Compound	Symmetry	Method	Volume per atom [Å³/atom]
Y2SrCl8	P4/mmm	HSE06	27.2